DFT results

Formula, Space group, System, Theory, Remark, Energetic preference for the best step site over the best terrace site (positive for accumulation at steps) [eV], Change in step line energy upon N segregation from the terrace to the step edge [meV/Å], log₁₀(θ_step/θ_terrace) for the most favorable step and terrace sites in the dilute Boltzmann limit at 25 °C, log₁₀(θ_step/θ_terrace) for the most favorable step and terrace sites in the dilute Boltzmann limit at 200 °C, log₁₀(θ_step/θ_terrace) for the most favorable step and terrace sites in the dilute Boltzmann limit at 400 °C
Cu, #225, "atomic nitrogen adsorbed on the (111) surface, unreconstructed, with the A step (close-packed, with a square microfacet), on the vicinal (557) surface with terraces 12.4 Å wide, one N per 7.6 Å of step", PBEsol, not checked against measurements, 0.69, -91, 11.6, 7.3, 5.1